Calculated properties

Calculations on BiAsO3 (space group P213) with a calculation of effective masses (r²SCAN on HSE06's structure, without spin-orbit coupling) yield an absolute CBM offset between spin channels of 0.00 eV, an energy separation to the next conduction band at the CBM of 0.12 eV, a smallest energy separation to the next band among states near the valence band maximum of 0.00 eV, an effective hole mass m_h* along the direction of smallest mass of 6.84 m₀, a m_h* along the heaviest direction of 6.84 m₀ and an energy separation between the VBM and the opposite-spin valence band edge of 0.00 eV.
Calculations on Bi2O3 (bismuth trioxide) (space group Pccn, #56) with a calculation of effective masses (r²SCAN on HSE06's structure, without spin-orbit coupling) yield an absolute CBM offset between spin channels of 0.00 eV, an energy separation to the next conduction band at the CBM of 0.57 eV, a smallest energy separation to the next band among states near the valence band maximum of 0.12 eV, an effective hole mass m_h* along the direction of smallest mass of 0.68 m₀, a m_h* along the heaviest direction of 3.58 m₀ and an energy separation between the VBM and the opposite-spin valence band edge of 0.00 eV.
Calculations on Hf3PbO8 (space group P-4m2, #115) with a calculation of effective masses (r²SCAN on HSE06's structure, without spin-orbit coupling) yield an absolute CBM offset between spin channels of 0.00 eV, an energy separation to the next conduction band at the CBM of 2.78 eV, a smallest energy separation to the next band among states near the valence band maximum of 0.03 eV, an effective hole mass m_h* along the direction of smallest mass of 1.74 m₀, a m_h* along the heaviest direction of 8.56 m₀ and an energy separation between the VBM and the opposite-spin valence band edge of 0.00 eV.
Calculations on Ca2H2O (space group P-3m1) with a calculation of effective masses (r²SCAN on HSE06's structure, without spin-orbit coupling) yield an absolute CBM offset between spin channels of 0.00 eV, an energy separation to the next conduction band at the CBM of 3.24 eV, a smallest energy separation to the next band among states near the valence band maximum of 2.03 eV, an effective hole mass m_h* along the direction of smallest mass of 0.51 m₀, a m_h* along the heaviest direction of 0.75 m₀ and an energy separation between the VBM and the opposite-spin valence band edge of 0.00 eV.